* H-covered 3C-SiC(001)-2×1, reaction CH3(g) + H* → CH4(g) (abstraction by a radical) at a surface Si atom, 1.52 nm² cell: transition-state theory on HSE06-D3(BJ)//r2SCAN+rVV10 (remark: r2SCAN+rVV10 missed its lab check on barriers) log10 of the rate of crossing the barrier in s⁻¹ (from the gas at 1 Torr, per free site, 1100 °C) 4.0, log10 of the rate of crossing the barrier in s⁻¹ (from the gas at 1 Torr, per free site, 1350 °C) 4.1, log10 of the rate of crossing the barrier in s⁻¹ (from the gas at 1 Torr, per free site, 1600 °C) 4.2
* rutile (titanium dioxide), copper substitutional on titanium, charge -2, spin 1/2, about C2h symmetry, nucleus: Ti with 6 O at 1.85 to 2.12 Å, 3.44 Å from the atom with the most spin, mean of 2 alike: r2SCAN on HSE06 geometries net spin on the atom (in its Voronoi cell) 0.011 electrons
* Se vacancy near the interface of amorphous HfO2 on monolayer WSe2, 1.6 Å into the monolayer WSe2 from interface 1, at a site bonded to 3 W: HISS (remark: one site in one model; shallow levels aren't counted) stable charge with the Fermi level at the VBM of monolayer WSe2 0.00 e, stable charge with the Fermi level at the CBM of monolayer WSe2 -2 e
* perovskite SrTiO3:Ta,N (1 Ta_Ti + 1 N_O per 4 f.u.), lowest arrangement found, stress-free, space group P4, pseudocubic axes a ≤ b ≤ c, single domain at 0 K and fixed strain: r2SCAN+rVV10 with PBEsol's Born charges and ε∞ (remark: this method missed its lab check; the cell is polar, so this may be a frozen ferroelectric's response; omits the quantum motion that keeps real SrTiO3 non-polar) mean static permittivity 145, static permittivity along a 173, static permittivity along b 173, static permittivity along c 88.8
* methylated amorphous SiO2 with 2.8 Si-CH3/nm² and 1.4 OH/nm² (model of SiOCH), reaction O-H* + Ru(EtCp)2 → O-Ru(EtCp)* + EtCpH (Ru(EtCp)2 = bis(ethylcyclopentadienyl)ruthenium) at a full inhibitor layer of (dimethylamino)trimethylsilane (bound by SiMe3(NMe2) + H* → SiC3H9* + C2H7N; 0.7 per nm²), 1.45 nm² cell, gas at 10 Pa: transition-state theory on HSE06-D3(BJ)//r2SCAN+rVV10 (remark: not checked against measurements; one patch of a glass that a learned potential made; the slab may have a lower form; with estimated vibrations) Arrhenius activation energy of the reaction from the adsorbed state (250 °C) 2.59 eV, log10 of the rate constant of the reaction from the adsorbed state in s⁻¹ (250 °C) -11.8, log10 of the reverse rate constant in s⁻¹ (250 °C) 8.3, Arrhenius activation energy of desorption of the gaseous product (250 °C) 1.16 eV, log10 of the rate constant of desorption of the gaseous product in s⁻¹ (250 °C) 8.1, log10 of the reaction probability per collision (250 °C) -23.6
* loss of one H atom from adsorbed SiH2CH2CHCH2 to the Co/Si-terminated CoSi(100) surface, leaving SiHCH2CHCH2* and H*: harmonic transition-state theory on RPBE//rev-vdW-DF2 log10 of the forward rate constant in s⁻¹ (200 °C) 11.0, log10 of the forward rate constant in s⁻¹ (300 °C) 11.4, log10 of the forward rate constant in s⁻¹ (400 °C) 11.8
* amorphous HfO2 with 6.7 OH per nm², reaction [C4H9S]* + Hf(NMe2)4 → NMe2* + [C4H9S]Hf(NMe2)3 (Hf(NMe2)4 = tetrakis(dimethylamido)hafnium) at a full inhibitor layer of butanethiol (bound by BuSH + OH* → C4H9S* + H2O; 3.3 per nm²), less one molecule per cell,, 1.19 nm² cell: ωB97M-V//r2SCAN+rVV10 (remark: not checked against measurements; from a constrained structure, not a true saddle; one patch of a glass that a learned potential made; the products lie above the transition state; the top may be a constrained point on the way into the layer) transition-state energy (relative to the separated reactants) -0.48 eV
* aqueous-phase Ge–H bond breaking induced by OH⁻ in the GeH(SiH3)(OH)–H cluster representing SiGe, 3 further explicit waters, etchant at 1 mol/L, associative path: LC-ωPBE-D3(BJ)/SMD//B3LYP-D4 (remark: this method missed its lab check) Gibbs energy of the reactant complex relative to the separated reactants (25 °C) 16.5 kJ/mol, Gibbs energy of the first transition state relative to the separated reactants (Ge-O forms and H transfer, 25 °C) 44.5 kJ/mol, Gibbs energy of the first intermediate relative to the separated reactants (adduct, 25 °C) 39.3 kJ/mol, Gibbs energy of the second intermediate relative to the separated reactants (with the bond broken and a new group on the center, 25 °C) 93.7 kJ/mol, Gibbs energy of the third transition state relative to the separated reactants (H transfer, 25 °C) 99.8 kJ/mol, Gibbs energy of the product complex relative to the separated reactants (25 °C) 13.3 kJ/mol
* initially bare amorphous-phase InGaZnO4 with 3.4 × 10¹⁴ S atoms/cm² incorporated in place of O, 1.16 nm² cell: r2SCAN+rVV10 (remark: one patch of a glass that a learned potential made) mean Bader charge before the modification (surface Ga bonded to 1 S of the added atoms) 1.91 e, mean Bader charge after the modification (surface Ga bonded to 1 S of the added atoms) 1.73 e, mean length of the intact back bonds to O before the modification (surface Ga bonded to 1 S of the added atoms) 1.884 Å, mean length of the intact back bonds to O after the modification (surface Ga bonded to 1 S of the added atoms) 1.880 Å
* tetragonal strontium titanate in #140, copper substitutional on titanium, charge -1, spin 1, about C1 symmetry, nucleus: Ti with 6 O at 1.87 to 2.04 Å, 3.85 Å from the atom with the most spin, mean of 3 alike: PBEsol on HSE06 geometries (remark: some of the distortion may be the host's own) net spin on the atom (in its Voronoi cell) 0.017 electrons
* amorphous indium gallium zinc oxide with an atomic ratio of In:Ga:Zn = 1:1:4, In atom (bonded to 5 O; 3.95 Å from the defect) at an O vacancy holding one H (charge +1; as H on metal; the missing O was bonded to 1 In and 3 Zn; nearest metals Zn at 1.9 Å, Zn at 1.9 Å, Zn at 1.9 Å, In at 2.4 Å and Zn at 3.4 Å): DFT-r2SCAN (remark: not checked against measurements; a learned potential made the glass; without the cell's charged background, about 0.2 eV higher per unit of positive charge; with the core hole its sign may differ) initial-state In 1s binding-energy shift (relative to its element's mean in the defect-free film) 0.32 eV, initial-state In 1s binding-energy shift (relative to the same atom without the defect) 0.05 eV
* HfO2:(Lu,Nb) in the polar Pca2₁ phase, on 12.5% and 12.5% of cation sites respectively, stress-free, one quasi-random Hf24Lu4Nb4O64 cell, uniform polarization reversal through the tetragonal structure: DFT (LDA) (remark: not checked against measurements) switching barrier 61.1 meV per formula unit, energy of the reversed state relative to the start, with the dopants left in place -1.6 meV per formula unit, spontaneous polarization (half the charge switched along c) 57.6 μC/cm²
* LuSi in Cmcm, 0.2 at.% excess Si: PBEsol + transition-state theory with r2SCAN vibrations (remark: the same calculation in r2SCAN missed its lab check on diffusion in compounds; a lower path may exist) Arrhenius activation energy at 300 °C of the net-transport (not tracer) diffusivity of Lu (along b) 2.75 eV, log10 of the net-transport (not tracer) diffusivity of Lu in cm²/s at 100 °C (along b) -42.2, log10 of the net-transport (not tracer) diffusivity of Lu in cm²/s at 300 °C (along b) -29.3, log10 of the net-transport (not tracer) diffusivity of Lu in cm²/s at 400 °C (along b) -25.7
* the reaction CH2C* → CHC* + H* on Si-terminated Mo5Si3(110): rev-vdW-DF2 (remark: the barrier may be too low, as DFT didn't follow the whole path) C-H distance in the transition state (breaking bond) 1.79 Å, magnitude of the transition state's imaginary frequency (rigid slab) 532 cm-1, net Bader charge on the adsorbate in the transition state -1.47 e, zero-point correction to the forward barrier -0.17 eV
* Zn (single atom) / free-standing pristine 1L 1H-NbS2, where it lands, in a periodic sheet of 48 atoms: rev-vdW-DF2 work function (on the atom's side) 5.65 eV
* hexagonal close-packed Ru(0001) with one Ta adsorbate per cell, 101 Å² surface cell: LAK + Boltzmann transport (remark: the same calculation in r2SCAN missed its lab check) diffuseness 1 - p of electron scattering (share of drift momentum lost, 0 if specular) 0.496, added resistivity times thickness per surface of a thick film 3.56 μΩ cm nm, diffuse-scattering cross-section per defect 46.7 Å², rise in resistivity times thickness over the clean surface's, scaled to one defect per nm² 3.35 μΩ cm nm